Simulation summary

Compound	System	Functional	Remark	Result
formation of [Rh(C3H4N2)(OH)(H2O)4]²⁺ from [Rh(H2O)6]³⁺ and C3H3N2⁻ in aqueous solution with release of H2O	ligand, in any protonation state: pyrazole	ωB97M-V/SMD//B3LYP-D4 with no outer waters	this method missed its lab check; the method's mean absolute error on like measurements is 9.3 log units	log₁₀ K_bind (25 °C) 34.4; ΔG° of reaction at 25 °C -196.5 kJ mol⁻¹
reaction of [Ga(C6H5N3)(H2O)5]³⁺ with C6H5N3 in water to yield [Ga(C6H5N3)2(H2O)4]³⁺ and H2O	ligand, in any protonation state: benzotriazole	ωB97M-V/C-PCM//B3LYP-D4 with no outer waters	the same calculation in ωB97M-V/SMD missed its lab check	log₁₀ K_bind (25 °C) 4.9
aqueous equilibrium [Ce(H2O)8]³⁺ + C8H4O4²⁻ ⇌ [Ce(C8H4O4)(H2O)8]⁺	ligand, in any protonation state: phthalate	PBE0-D3(BJ)/SMD//B3LYP-D4 with no outer waters	the same calculation in ωB97M-V/SMD missed its lab check; the method's mean absolute error on like measurements is 10.0 log units	log₁₀ K_bind (25 °C) 12.2
ligand exchange [Ga(C5H7O2)(H2O)4]²⁺ + C5H7O2⁻ ⇄ [Ga(C5H7O2)2(H2O)2]⁺ + 2 H2O in aqueous medium	ligand, in any protonation state: acetylacetonate	ωB97M-V/SMD//B3LYP-D4 with no outer waters	this method missed its lab check; the method's mean absolute error on like measurements is 9.3 log units	log₁₀ K_bind (25 °C) 20.6; ΔG° of reaction at 25 °C -117.6 kJ mol⁻¹
the aqueous equilibrium [Y(H2O)8]³⁺ + Br⁻ ⇌ [YBr(H2O)7]²⁺ + H2O	-	DLPNO-CCSD(T)/CBS//B3LYP-D4 plus ωB97M-V/SMD solvation with no outer waters	the same calculation in ωB97M-V/SMD missed its lab check; the method's mean absolute error on like measurements is 9.5 log units	log₁₀ K_bind (25 °C) 3.4
aqueous complexation reaction Pd(CH3N5)(OH)(H2O)2⁺ + CH2N5⁻ = Pd(CH2N5)(CH3N5)(OH)(H2O)⁰ + H2O	ligand, in any protonation state: 5-aminotetrazolate	PBE0-D3(BJ)/SMD//B3LYP-D4 with no outer waters	the same calculation in ωB97M-V/SMD missed its lab check; the method's mean absolute error on like measurements is 10.0 log units	log₁₀ K_bind (25 °C) 13.0
the aqueous equilibrium [Mn(SO4)(H2O)5] + SO4²⁻ ⇌ [Mn(SO4)2(H2O)4]²⁻ + H2O	ligand, in any protonation state: sulfate	r²SCAN-D4/SMD//B3LYP-D4 with no outer waters	the same calculation in ωB97M-V/SMD missed its lab check; the method's mean absolute error on like measurements is 10.1 log units	log₁₀ K_bind (25 °C) 8.4
aqueous-phase ligand exchange [Sn(H3SiO4)(H2O)4]⁺ + H3SiO4⁻ → [Sn(H3SiO4)2(H2O)2] + 2 H2O	ligand, in any protonation state: silicate	PBE0-D3(BJ)/SMD//B3LYP-D4 with no outer waters	the same calculation in ωB97M-V/SMD missed its lab check; the method's mean absolute error on like measurements is 10.0 log units	log₁₀ K_bind (25 °C) 16.0